Computed values

We ran HSE06 on ScPdCuGe2 [I-4m2] (-2.4% biaxial strain in the (001) plane) (remark: without LO-TO splitting) and found that its top optical phonon is 311 cm⁻¹.
When Ca2Y2AgAuTe6 [Amm2] (biaxially strained by -2% in the (001) plane) is calculated with r2SCAN (remark: without LO-TO splitting), the top optical phonon is 181 cm⁻¹.
When MgTiIrGa [F-43m] is calculated with PET-OMAD-S (machine-learned potential) (remark: without LO-TO splitting), the top optical phonon is 332 cm⁻¹.
We ran rVV10 on LiSe8 [P-1] (remark: without LO-TO splitting) and found that its top optical phonon is 349 cm⁻¹.
We ran PBEsol on InAl5AsSb5 [P3m1] (biaxially strained by +1.5% in the (11-20) plane) (remark: without LO-TO splitting) and found that its top optical phonon is 344 cm⁻¹.
When Cd4Hg2S4TeSe [P1] (biaxially strained by +1.5% in the (001) plane) is calculated with r2SCAN (remark: without LO-TO splitting), the top optical phonon is 275 cm⁻¹.
We ran HSE12 on LiCdPTe4 [I-4] (remark: without LO-TO splitting) and found that its top optical phonon is 382 cm⁻¹.
We ran r2SCAN on CaCu3B [P4mm] (constrained to the CaPd3B lattice) (remark: without LO-TO splitting) and found that its top optical phonon is 444 cm⁻¹.
When Ca2RhPdGa [Imm2] is calculated with HSE06 (remark: without LO-TO splitting), the top optical phonon is 239 cm⁻¹.
We ran r2SCAN on SnSi4C5 [I-4] (remark: without LO-TO splitting) and found that its top optical phonon is 829 cm⁻¹.
We ran PBEsol on Ag2HgGeS2Se2 [Fmm2] (remark: without LO-TO splitting) and found that its top optical phonon is 337 cm⁻¹.
We ran PET-OMat-S (machine-learned potential) on Au3AgZn4 [R-3m] (+3.38% [0001]/[11-20] shear strain) (remark: without LO-TO splitting) and found that its top optical phonon is 152 cm⁻¹.
We ran LDA+SOC on HgCd3Te4 [Amm2] (constrained to the HgZn3Te4 lattice) (remark: without LO-TO splitting) and found that its top optical phonon is 210 cm⁻¹.
When YCuOTe [P4/nmm] is calculated with PET-OMat-S (machine-learned potential) (remark: without LO-TO splitting), the top optical phonon is 480 cm⁻¹.
When AlIn3GeO8 [Cm] is calculated with MACE-MPA-0+D3(BJ) (machine-learned potential) (remark: without LO-TO splitting), the top optical phonon is 725 cm⁻¹.
We ran PET-MAD-S 1.6 (machine-learned potential) on Al6AsSb5 [Pmm2] (remark: without LO-TO splitting) and found that its top optical phonon is 346 cm⁻¹.
Experimentally, unstrained Bi2Te3 (R-3m) has a highest zone-centre phonon of 134 cm⁻¹ (single crystal, 298 K, A1g Raman mode, bulk, Raman spectroscopy). When rhombohedral Bi2Te3 [R-3m] (-1.2% uniaxial strain along [1-100]) is calculated with rVV10 (remark: without LO-TO splitting), the top optical phonon is 134 cm⁻¹.
When Cs5AgCl4 [I4/mmm] is calculated with PBEsol (remark: without LO-TO splitting), the top optical phonon is 134 cm⁻¹.
We ran r2SCAN on Ga2AlBP4 [Amm2] (remark: without LO-TO splitting) and found that its top optical phonon is 611 cm⁻¹.
When ScNi5 [F-43m] (+0.8% biaxial strain in the (111) plane) is calculated with HSE06 (remark: without LO-TO splitting), the top optical phonon is 391 cm⁻¹.
We ran r2SCAN on ScCuSi [P6_3/mmc] (biaxially strained by +0.8% in the (0001) plane) (remark: without LO-TO splitting) and found that its top optical phonon is 353 cm⁻¹.
We ran HSE06 on Al2InGaN4 [Amm2] (remark: without LO-TO splitting) and found that its top optical phonon is 739 cm⁻¹.
When Zn2Ga2O5 [R3m] (biaxially strained by -1.5% in the (10-10) plane) is calculated with MACE-MPA-0 (machine-learned potential) (remark: without LO-TO splitting), the top optical phonon is 628 cm⁻¹.
When CdAlBiTe [R3m] is calculated with PBEsol (remark: without LO-TO splitting), the top optical phonon is 294 cm⁻¹.
When AgPS [Pnma] (biaxially strained by +1.2% in the (001) plane) is calculated with r2SCAN (remark: without LO-TO splitting), the top optical phonon is 518 cm⁻¹.
We ran rVV10 on Zr2NbTe2 [I4/mmm] (remark: without LO-TO splitting) and found that its top optical phonon is 217 cm⁻¹.
When LaYO3 [P-3m1] (at 5 GPa) is calculated with r2SCAN (remark: without LO-TO splitting), the top optical phonon is 566 cm⁻¹.
When Cd3ZnSe3Te [Cm] (uniaxial [100] strain of -1.5%) is calculated with MACE-MPA-0 (machine-learned potential) (remark: without LO-TO splitting), the top optical phonon is 179 cm⁻¹.
When Hf2GeN4 [I-42d] is calculated with PBEsol (remark: without LO-TO splitting), the top optical phonon is 777 cm⁻¹.
When Ga3AlAsSb3 [Cm] is calculated with r2SCAN (remark: without LO-TO splitting), the top optical phonon is 331 cm⁻¹.
We ran r2SCAN on RbBr2 [I4/mmm] (remark: without LO-TO splitting) and found that its top optical phonon is 223 cm⁻¹.
We ran PET-OMat-S (machine-learned potential) on HgGa4Sb4Te [R3m] (uniaxial [11-20] strain of +1%) (remark: without LO-TO splitting) and found that its top optical phonon is 208 cm⁻¹.